DFT results

| Crystal | System | Method | Remark | O K-edge XANES onset energy at σ = 0.25 Mb [eV] | Center of gravity of the O K-edge absorption from 528 to 548 eV [eV] | 1st peak energy in O K-XANES (of 4 peaks) [eV] | Energy of the 2nd of 4 peaks in the O K-edge XANES [eV] | Photon energy at the 3rd of 4 O K-edge absorption maxima [eV] | O K-edge XANES peak energy (peak 4 of 4) [eV] |
|---|---|---|---|---|---|---|---|---|---|
| a-InGaZnO4 | O atom (neighbours Zn at 1.89 Å (which has 4 O), Ga at 1.92 Å (4 O), Ga at 2.09 Å (6 O), In at 2.18 Å (6 O)), quenched structure 6, no defects, broadening of 1 eV, energy axis shifted so the ZnO peak matches experiment | r²SCAN with a full core hole | such values missed their lab check; a learned potential made the glass | 532.93 | 538.76 | 534.9 | 538.6 | 541.1 | 546.4 |